Compound, System, Functional, Remark, ¹⁷O quadrupole coupling constant (C_Q) [MHz]
InGaZnO4 in the amorphous phase, "O atom (bonded to 2 In, 1 Ga and 1 Zn at 1.96 to 2.37 Å), sample 5, generated by quenching, no defect introduced", LAK on r2SCAN geometries, such values missed their lab check; a learned potential made the glass, 2.66